ScPtGe (Pnma, #62), (001)-oriented surface, d_slab = 11.1 Å by HSE03 (remark: doubtful) → D(E) averaged from about 0.2 eV below to about 0.2 eV above EF 0.408 states/eV per atom
Ca4Pd2N (I4/mmm), (100) surface, 4.7 Å film by rev-vdW-DF2 → D(E) averaged from about 0.2 eV below to about 0.2 eV above EF 0.446 states/eV per atom
LaIrSn3 (I4mm), (100) surface, 7.1 Å film by DFT-HSE06 → D(E) averaged from about 0.2 eV below to about 0.2 eV above EF 0.379 states/eV per atom
W4Cr5 (I4/mmm, #139), (110)-oriented surface, d_slab = 12.6 Å by DFT-HSE06 → D(E) averaged from about 0.2 eV below to about 0.2 eV above EF 0.523 states/eV per atom
CaPt2Ga2 (I4/mmm, #139), (100)-oriented surface, d_slab = 8.2 Å by HSEsol → D(E) averaged from about 0.2 eV below to about 0.2 eV above EF 0.338 states/eV per atom
Ni2SnTe2 (P63/mmc) by rev-vdW-DF2 → D(E) averaged from about 0.2 eV below to about 0.2 eV above EF 0.638 states/eV per atom
SrScHfPt2 (I-4m2, #119), (100)-oriented surface, d_slab = 9.1 Å by DFT-PBEsol → D(E) averaged from about 0.2 eV below to about 0.2 eV above EF 1.106 states/eV per atom
AuAg8, (110) slab, thickness ≈ 12 Å, indexed as {100} in the underlying cubic cell, Cu substituted for the outermost Ag by DFT-r2SCAN → D(E) averaged from about 0.2 eV below to about 0.2 eV above EF 0.298 states/eV per atom
TaWMo2P4 (P3m1, #156), (11-20)-oriented surface, d_slab = 8.1 Å by DFT-r2SCAN → D(E) averaged from about 0.2 eV below to about 0.2 eV above EF 0.745 states/eV per atom
MgPdF4 (Cmmm, #65), (010)-oriented surface, d_slab = 10.0 Å by DFT-HSE06 → D(E) averaged from about 0.2 eV below to about 0.2 eV above EF 0.255 states/eV per atom
Ca3Mg3In2Ga (P-62m, #189), (10-10)-oriented surface, d_slab = 6.9 Å by HSE12 (remark: doubtful) → D(E) averaged from about 0.2 eV below to about 0.2 eV above EF 0.603 states/eV per atom
TaW2Mo (Imm2, #44), (010)-oriented surface, d_slab = 9.0 Å by DFT-PBEsol (remark: doubtful) → D(E) averaged from about 0.2 eV below to about 0.2 eV above EF 0.650 states/eV per atom
Sc3Ru2Co (P4/mmm) by r2SCAN+rVV10 → D(E) averaged from about 0.2 eV below to about 0.2 eV above EF 0.567 states/eV per atom
V3Mn (Fm-3m, #225) by OFR2 → D(E) averaged from about 0.2 eV below to about 0.2 eV above EF 1.060 states/eV per atom, average Fermi velocity 3.935 10⁵ m/s
Y2CoZn (P4/mmm) by DFT-r2SCAN → D(E) averaged from about 0.2 eV below to about 0.2 eV above EF 0.597 states/eV per atom, average Fermi velocity 4.336 10⁵ m/s, spin polarisation near the Fermi level -1.33 %, maximum site-projected spin moment 1.433 Bohr magnetons
YNi2Zn4 (P4_2/mnm, #136), (001)-oriented surface, d_slab = 4.0 Å by optPBE-vdW → D(E) averaged from about 0.2 eV below to about 0.2 eV above EF 0.625 states/eV per atom
U2Fe2Sn (P4/mbm), (100) surface, 3.6 Å film by vdW-DF-cx+SOC → D(E) averaged from about 0.2 eV below to about 0.2 eV above EF 2.145 states/eV per atom, maximum site-projected spin moment 1.720 Bohr magnetons, largest absolute orbital contribution to an atom's magnetic moment 1.696 Bohr magnetons
La4Y4Sc (I4/mmm, #139) by r2SCAN+SOC → D(E) averaged from about 0.2 eV below to about 0.2 eV above EF 1.653 states/eV per atom
V5W4Cr (P4/mmm, #123) by r2SCAN+rVV10 → D(E) averaged from about 0.2 eV below to about 0.2 eV above EF 0.846 states/eV per atom
La2Zr3Zn2 (R3m), (11-20) surface, 5.1 Å film by DFT-PBEsol → D(E) averaged from about 0.2 eV below to about 0.2 eV above EF 1.284 states/eV per atom
RuRh2Co (R-3m, #166), (11-20)-oriented surface, d_slab = 7.9 Å by DFT-PBEsol → D(E) averaged from about 0.2 eV below to about 0.2 eV above EF 1.409 states/eV per atom, spin polarisation near the Fermi level -13.01 %, maximum site-projected spin moment 1.884 Bohr magnetons
Au5Zn2 (C2/c), (001) surface, 3.7 Å film by r2SCAN+D3(BJ)-ATM → D(E) averaged from about 0.2 eV below to about 0.2 eV above EF 0.285 states/eV per atom
In5P2Sb3 (Immm, #71) by DFT (LDA) → D(E) averaged from about 0.2 eV below to about 0.2 eV above EF 0.571 states/eV per atom
ScZrAl (I4mm, #107) by HISS → D(E) averaged from about 0.2 eV below to about 0.2 eV above EF 0.545 states/eV per atom, average Fermi velocity 4.566 10⁵ m/s